Computed values

1. Sr3MnN3 [P6_3/m], (0001) biaxial strain, ε = -1%: r²SCAN lattice strain Δd/d_0 of the (0001) planes 0.632 %
2. Sc6SnTe4S [C2/m]: PBEsol enthalpy of formation -1.23 eV atom⁻¹
3. Ga4Al3N3As4 [Imm2]: PBEsol enthalpy of formation -0.32 eV atom⁻¹
4. ordered CaMg0.5Hg0.5Bi2 [I-4m2]: r²SCAN calculated electronic band gap 0.00 eV
5. TaPd2Au [R-3m]: LAK D(E) averaged from about 0.2 eV below to about 0.2 eV above E_F 0.596 states/eV per atom, average band velocity magnitude at E_F 5.893 10⁵ m/s
6. LaGd2SnO [P4/mmm]: PBEsol+U (remark: not the ground state) volume per atom 23.0 Å3/atom
7. Ca2CrI6 [P-31m], at 1 GPa: r2SCAN+rVV10 net magnetization 0.44 μB per atom
8. ZnNi5 [Cmmm], +1.5% uniaxial strain along [100]: PBEsol+DMFT maximum long-time d-shell magnetic moment in the paramagnetic phase 0.251 μ_B, maximum equal-time d-shell moment 1.013 μ_B, mass enhancement m*/m 2.072
9. Ti3Co13 [P-6m2], P = 4 GPa: r²SCAN (remark: doubtful) net magnetization 1.02 μB per atom
10. KTaO3 [Pm-3m], initial structure: P4mm: HSE06 crystal density 7.020 g/cc, average nearest-neighbor distance 2.159 Å, a 3.988 Å, d_min(Ta–any atom) 1.994 Å [lab value: density 7.012 g/cm³ (cubic perovskite), a = 3.989 Å (perovskite)]
11. AuCuZn2 [Pmmn], (001) biaxial strain, ε = -2.4%: HSEsol D(E) averaged from about 0.2 eV below to about 0.2 eV above E_F 0.220 states/eV per atom
12. Sc2VPO8 [I-4m2], P = 6 GPa: HSE06 volume per atom 10.8 Å3/atom
13. ordered Mg0.6Hg0.4S0.6Te0.4 [I-4m2]: HSE06 volume per atom 27.6 Å3/atom
14. MgMnAu2 [Fm-3m]: HSE06 net magnetization 1.11 μB per atom
15. TiCo4Pt [F-43m], (111) biaxial strain, ε = -1%: EAM (force field) strain energy 2.735 meV per atom, ⟨σ_∥⟩ (tension positive) -3.545 GPa
16. Se2S [P2_1], (001) biaxial strain, ε = -3.6%: r2SCAN+D3(BJ) (remark: doubtful: it relaxed to a cell whose proportions differ from the given one's by over 8%) volume per atom 25.2 Å3/atom